DFT results

Task: estimate the HSE06 result for Ti at the Ga position neighboring F at the O position in beta-Ga2O3 in C2/m, No. 12 (charge +1, spin 1/2, on the O site with 3 Ga at a mean 1.91 Å and the Ga site with 6 O at a mean 2.00 Å, about C1 symmetry, nucleus: F with 1 Ga at 1.93 Å and 1 Ti at 2.14 Å, part of the defect, 2.14 Å from the atom with the most spin) (remark: in a test radical the isotropic part was over 25% off the all-electron value).
Answer: principal ¹⁹F hyperfine value (smallest in size) -15.8 MHz, principal ¹⁹F hyperfine value (middle in size) -19.0 MHz, principal ¹⁹F hyperfine value (largest in size) 20.1 MHz and core-polarization part of the isotropic ¹⁹F hyperfine coupling -2.77 MHz

Task: estimate the HSE06 result for Y at the Zr position neighboring F at the O position in ordered Hf0.5Zr0.5O2 in Pc, No. 7 (polar orthorhombic phase, Hf and Zr in alternate (001) planes, charge +1, spin 1/2, on the O site with 1 Hf and 2 Zr at a mean 2.11 Å, about C1 symmetry, nucleus: F with 1 Hf at 2.17 Å, 1 Y at 2.20 Å, 1 Zr at 2.27 Å and 1 O at 2.41 Å, part of the defect, 3.18 Å from the atom with the most spin) (remark: a lower, rearranged state exists; in a test radical the isotropic part was over 25% off the all-electron value).
Answer: principal ¹⁹F hyperfine value (smallest in size) -1.75 MHz, principal ¹⁹F hyperfine value (middle in size) 2.19 MHz, principal ¹⁹F hyperfine value (largest in size) -2.90 MHz and core-polarization part of the isotropic ¹⁹F hyperfine coupling 0.03 MHz

Task: estimate the HSE06 result for In at the Hf position neighboring F at the O position in monoclinic HfO2 in P21/c, No. 14 (charge -1, spin 1/2, on the O site with 3 Hf at a mean 2.08 Å, about C1 symmetry, nucleus: F with 2 Hf at 2.09 to 2.18 Å, 1 In at 2.28 Å and 1 O at 2.37 Å, part of the defect, 2.28 Å from the atom with the most spin) (remark: this charge is never the stable one; in a test radical the isotropic part was over 25% off the all-electron value).
Answer: principal ¹⁹F hyperfine value (smallest in size) 643 MHz, principal ¹⁹F hyperfine value (middle in size) 645 MHz, principal ¹⁹F hyperfine value (largest in size) 767 MHz and core-polarization part of the isotropic ¹⁹F hyperfine coupling -14.4 MHz

Task: estimate the HSE06 result for Fe at the Ga position neighboring F at the N position in GaN (charge +2, spin 5/2, about Cs symmetry, nucleus: F with 1 Fe at 2.10 Å and 3 Ga at 2.21 to 2.31 Å, part of the defect, 2.1 Å from the atom with the most spin) (remark: in a test radical the isotropic part was over 25% off the all-electron value).
Answer: principal ¹⁹F hyperfine value (smallest in size) 46.0 MHz, principal ¹⁹F hyperfine value (middle in size) 47.2 MHz, principal ¹⁹F hyperfine value (largest in size) 93.1 MHz and core-polarization part of the isotropic ¹⁹F hyperfine coupling -12.6 MHz

Q: What does HSE06 give for Hf at the Al position neighboring F at the O position in θ-Al2O3 (charge -1, spin 1/2, on the O site with 3 Al at a mean 1.83 Å and the Al site with 6 O at a mean 1.93 Å, about C1 symmetry, nucleus: F with 2 Al at 1.88 to 1.93 Å and 1 Hf at 2.20 Å, part of the defect, 2.2 Å from the atom with the most spin) (remark: in a test radical the isotropic part was over 25% off the all-electron value)?
A: The principal ¹⁹F hyperfine value (smallest in size) is -1.50 MHz, the principal ¹⁹F hyperfine value (middle in size) is 13.0 MHz, the principal ¹⁹F hyperfine value (largest in size) is 110 MHz and the core-polarization part of the isotropic ¹⁹F hyperfine coupling is -21.5 MHz.